Calculated properties

## VOF [P41212], (001) surface, 9.1 Å film
WC results
magnetic moment: 0.67 μB/atom

## Mn2Rh6B [Fm-3m], (111) surface, 17.9 Å film
DFT (r2SCAN) results
magnetic moment: 1.00 μB/atom

## Co$_{2}$NiCu$_{2}$ [I4mm]
DFT-PBEsol results
magnetic moment: 0.76 μB/atom

## PdFe2Cu2Ni2 [P-1]
DFT (r2SCAN) results
magnetic moment: 1.09 μB/atom

## GdPtSi, thin film exposing the (110) face, about 7 Å thick, with Ni for the outermost Pt
hybrid DFT (HSE06) results
magnetic moment: 2.48 μB/atom

## Fe$_{2}$Co$_{2}$Ge [R-3m]
r²SCAN+rVV10 results
magnetic moment: 1.73 μB/atom

## MnCo$_{2}$Ga$_{3}$ [P4/mmm], (110) surface plane, 3.9 Å film
hybrid DFT (HSE06) results
magnetic moment: 1.24 μB/atom

## MgCoO3 [R-3], (10-11) surface, 8.1 Å film
HISS results
magnetic moment: 0.40 μB/atom

## Fe$_{3}$B [Pnma], (010) surface plane, 13.0 Å film
DFT-PBEsol results
magnetic moment: 1.43 μB/atom

## RbSmSe$_{2}$ [R-3m]
BEEF-vdW results
magnetic moment: 1.25 μB/atom

## clinopyroxene LiFeSi$_{2}$O$_{6}$ [C2/c], (001) surface plane, 9.9 Å film
DFT-PBEsol results
remark: not the ground state
magnetic moment: 0.46 μB/atom

## TaNbMoMn [F-43m], (110) surface plane, 11.0 Å film
DFT (r2SCAN) results
magnetic moment: 0.37 μB/atom

## scheelite DyVO$_{4}$, (001) surface plane, 5.6 Å film
r²SCAN+SOC results
magnetic moment: 0.83 μB/atom

## HfTi$_{2}$VO$_{8}$ [Immm], (001) surface plane, 9.9 Å film
DFT (r2SCAN) results
magnetic moment: 0.08 μB/atom

## Mg$_{3}$HfTiMnN$_{6}$ [C2]
DFT (r2SCAN) results
magnetic moment: 0.25 μB/atom

## FeCo$_{2}$Ni [P4mm], (110) surface plane, 3.5 Å film
DFT-PBEsol results
magnetic moment: 1.81 μB/atom

## TaNb$_{4}$Fe [C2/m]
hybrid DFT (HSE06) results
magnetic moment: 0.11 μB/atom

## PtFe$_{5}$ [P-1]
DFT (r2SCAN) results
magnetic moment: 2.41 μB/atom

## GdPd$_{2}$Si$_{2}$ [Fmmm]
DFT (r2SCAN) results
magnetic moment: 1.43 μB/atom

## Mn2Ga2Sn [P-3m1], (10-10) surface, 3.8 Å film
DFT-PBEsol results
magnetic moment: 1.33 μB/atom

## HoMn2Si2 [I4/mmm]
DFT (LDA) results
magnetic moment: 0.71 μB/atom
measured: saturation moment per atom 1.33 μB (ThCr2Si2 type, powder, 4.2 K, at 20 kOe, Faraday method)

## Gd$_{3}$YSc$_{4}$O$_{12}$ [Pm]
DFT (r2SCAN) results
magnetic moment: 1.05 μB/atom

## NbFeIrAl [F-43m], (110) surface plane, 6.4 Å film
hybrid DFT (HSE06) results
magnetic moment: 0.44 μB/atom

## YCo$_{2}$In [Pmma]
HISS results
magnetic moment: 0.91 μB/atom

## DySBr [Pmmn]
r²SCAN+D3(BJ) results
magnetic moment: 1.67 μB/atom

## Ti$_{2}$CrGa$_{2}$ [P4/mbm]
AM05 results
magnetic moment: 0.28 μB/atom

## In2MnHfTiS6 [C2]
LAK results
magnetic moment: 0.46 μB/atom

## MoCo$_{3}$ [Pmmn], (100) surface plane, 4.0 Å film
r²SCAN+rVV10 results
remark: doubtful
magnetic moment: 0.79 μB/atom

## GdSi [Pnma], (010) surface plane, 3.8 Å film
DFT-PBEsol results
magnetic moment: 3.51 μB/atom

## Tl$_{2}$VCl$_{5}$F [I4mm]
SCAN+rVV10 results
magnetic moment: 0.11 μB/atom

## WCo$_{2}$Ni [I-4m2]
hybrid DFT (HSE06) results
magnetic moment: 0.74 μB/atom

## Co$_{2}$AlSi [Fm-3m]
WC results
magnetic moment: 0.27 μB/atom